Within r2SCAN, a neutral Vac_{In} center in Th₂Pd₂In (P4/mbm, #127) (supercell size: 30 atoms, reference: pure elements) is found to have an E_f of 2.49 eV.

a (112̄0)-oriented Li₆AsSb surface (P6̄m2, #187) (d_slab = 6.7 Å) was studied in PBEsol, where its surface energy equals 0.67 J m⁻².

Within HSE06, a (100)-oriented LaPd₄Sn₂ surface (P4₂/mnm, #136) (d_slab = 8.0 Å) is found to have a work function of 3.77 eV.

a (110)-oriented monoclinic Pt₃Si surface (d_slab = 4.5 Å) was studied in HISS, where its work function equals 5.49 eV.

Within HSE06, a neutral Na_{K} center in KNa₂PO₃S (Cm, #8) (32-atom supercell) is found to have a calculated widest gap in the density of states around E_F of 5.163 eV and a calculated electronic gap between occupied and empty levels of 5.163 eV.

Within PBEsol, Ba₂Mg₆Ge₃ (P6̄2m, #189) is found to have a N(E) within ~0.4 eV of E_F of 0.392 states/eV per atom.

Within PBEsol, U3Ga5 (Cmmm) is found to have an a of 8.048 Å, a b lattice parameter of 9.069 Å and a c of 3.860 Å.

Within PBEsol, Cs₂AsPS₆ (Imm2, #44) is found to have an electron effective mass of 0.71 m0.

Within PBEsol, a (101)-oriented V₈Ru surface (I4/mmm, #139) (d_slab = 5.6 Å) is found to have a N(E) within ~0.2 eV of E_F of 1.377 states/eV per atom.

MgMn₄O₈ (C2, #5) was studied in LDA+U, where its highest spin magnetic moment among all atomic sites equals 3.715 μB.

Within MACE-MPA-0 (machine-learned potential), Y₂FeRu₃As₂P₂ (C2, #5) is found to have a transverse wave speed c_T in a polycrystalline solid of 2.800 km/s and a Debye temperature (elastic) of 367.6 K.

a (100)-oriented RbLiCl₂ surface (P4/nmm, #129) (d_slab = 9.4 Å) was studied in WC, where its EA equals 1.58 eV.

A neutral Vac_{Se} center in SnZnSeTe (Cm, #8) (36-atom supercell) was studied in rVV10, where its N(E) within ~0.4 eV of E_F equals 0.103 states/eV per atom.

Within PBEsol, Sc₂Pt₂Ga (Immm, #71) is found to have a N(E) within ~0.2 eV of E_F of 0.627 states/eV per atom, a Hill-averaged shear modulus G_H of 44.03 GPa, an E_Hill of 119.7 GPa, a VRH Poisson's ratio of 0.359, a polycrystalline P-wave velocity of 4.419 km/s and a transverse wave speed c_T in a polycrystalline solid of 2.072 km/s.

Ta₃Nb₅C₆Si₂ (P3m1, #156) was studied in WC (remark: doubtful), where its N(E) within ~0.4 eV of E_F equals 0.393 states/eV per atom.

A neutral Vac_{Ir} center in Y₂IrNi₃ (R3̄m, #166) (24-atom supercell) was studied in WC, where its N(E) within ~0.4 eV of E_F equals 0.814 states/eV per atom.